DFT results

Task: estimate the transition-state theory on rev-vdW-DF2//r2SCAN+rVV10 result for the reaction [C5H7O2]* + MoOCl4 → Cl* + [C5H7O2]MoOCl3* at a full inhibitor layer of acetylacetone (enol) (bound by Hacac + OH* → C5H7O2* + H2O; 3.6 per nm²) on amorphous Al2O3 with 7.2 OH per 100 Å² of surface (1.11 nm² periodic slab, gas held at 10 Pa) (remark: not checked against measurements; a higher saddle may lie on the way; an unconfirmed saddle; one patch of a glass that a learned potential made; the adsorbed precursor is ionized, so this holds only at about one per cell; the slab has a lower form; with estimated vibrations).
Answer: log10(k/s⁻¹) from the adsorbed state at 400 °C -11.0

Q: What does transition-state theory on HSE06-D3(BJ)//r2SCAN+rVV10 give for the reaction N-H* + Mo(MeCp)(CO)2(NO) → N-Mo(CO)2(NO)* + MeCpH (Mo(MeCp)(CO)2(NO) = dicarbonyl(methylcyclopentadienyl)(nitrosyl)molybdenum) at a full inhibitor layer of acetic acid (bound by AcOH + NH2* → C2H3O2* + NH3; 4.3 per nm²), less one molecule per cell, on amorphous Si3N4 surface with 4.3 NH2 nm⁻² and 4.3 NH nm⁻² (1.16 nm² periodic slab, gas held at 10 Pa) (remark: not checked against measurements; its edge-sharing tetrahedra may be unusually reactive; one patch of a glass that a learned potential made; the slab has a lower form; with estimated vibrations)?
A: The log10(k/s⁻¹) from the adsorbed state at 250 °C is -11.6.

Q: What does transition-state theory on ωB97M-V//r2SCAN+rVV10 give for the reaction O-H* + Ru(tmm)(CO)3 → O-Ru(CO)3(tmm·H)* (Ru(tmm)(CO)3 = tricarbonyl(trimethylenemethane)ruthenium) at a full inhibitor layer of acetylacetone (enol) (bound by Hacac + OH* → C5H7O2* + H2O; 3.3 per nm²), less one molecule per cell, on amorphous HfO2 with 6.7 OH per 100 Å² of surface (1.19 nm² periodic slab, gas held at 10 Pa) (remark: not checked against measurements; a higher saddle may lie on the way; an unconfirmed saddle; one patch of a glass that a learned potential made; with estimated vibrations)?
A: The log10(k/s⁻¹) from the adsorbed state at 250 °C is -6.5.

Q: What does transition-state theory on rev-vdW-DF2//r2SCAN+rVV10 give for the reaction BuCCH → C6H10(HO)* (in which the surface's Si-O bond parts, with what it took from the surface in brackets; BuCCH = 1-hexyne) on amorphous SiO2 with 4.1 OH per 100 Å² of surface (1.45 nm² periodic slab, gas held at 10 Pa) (remark: this method missed its lab check on sticking probabilities; one patch of a glass that a learned potential made; the slab has a lower form; with estimated vibrations)?
A: The log10(k/s⁻¹) from the adsorbed state at 250 °C is -9.3.